Q: What does r²SCAN give for Ag2CdSiSeS3 (Cm)?
A: The high-frequency dielectric constant is 6.16, the ionic part of the relative permittivity is 3.16, the refractive index n is 2.48, the birefringence Δn is 0.063, the electronic zero-frequency reflectivity R(0) is 0.181 and the high-frequency polarizability α_∞ is 27.8 Å³ per formula unit.

Q: What does r²SCAN give for Y5N (yttrium nitride) (R-3m, No. 166)?
A: The formation enthalpy is -0.58 eV per atom.

Task: estimate the r²SCAN result for Rb3VO(CO3)(O2)2 (Cm, No. 8) (remark: signs depend on the cell's orientation).
Answer: second-harmonic generation coefficient d31 1.92 pm/V, second-harmonic generation coefficient d11 1.90 pm/V, second-harmonic generation coefficient d13 1.63 pm/V, second-harmonic generation coefficient d12 -1.08 pm/V, second-harmonic generation coefficient d32 0.81 pm/V and second-harmonic generation coefficient d33 0.34 pm/V

Task: estimate the HSE06 + SOC result for conduction-band electrons in CaYCuSe3 (calcium yttrium copper selenide) (Cmcm, No. 63).
Answer: absolute Seebeck coefficient S(T = 300 K) at doping level N = 1e+18 cm⁻³ -457 μV/K, absolute Seebeck coefficient S(T = 300 K) at doping level N = 1e+19 cm⁻³ -262 μV/K, absolute Seebeck coefficient S(T = 300 K) at doping level N = 1e+20 cm⁻³ -96 μV/K and absolute Seebeck coefficient S(T = 300 K) at doping level N = 1e+21 cm⁻³ -24 μV/K